Calculated properties

With DFT-PBEsol, we obtain for W self-diffusion in bulk bcc W (remark: the same calculation in r2SCAN missed its lab check) a migration barrier of the W vacancy of 1.76 eV and a migration barrier of the W self-interstitial of 0.00 eV.